r2SCAN molecular dynamics predicts that the recoil ejection of Si from the surface of Si-CH$_3$-capped amorphous SiO$_2$ with 4.1 groups per nm² (single trajectory, Si bonded to 4 O atoms of the slab and 5.60 Å lower than the highest atom, given 28.22 eV of kinetic energy along the outward normal, 1.45 nm² supercell, T = 0 K) (remark: a learned potential made the glass) has a magnetic moment within the Si's atomic spheres (at 38.49 fs) of 0.15 μB, a magnetic moment within the Si's atomic spheres (at 47.49 fs) of 0.18 μB, a magnetic moment within the Si's atomic spheres (at 57.99 fs) of 0.23 μB, a magnetic moment within the Si's atomic spheres (at 71.49 fs) of 0.33 μB, a magnetic moment within the Si's atomic spheres (at 86.49 fs) of 0.40 μB and a magnetic moment within the Si's atomic spheres (at 101.49 fs) of 0.47 μB.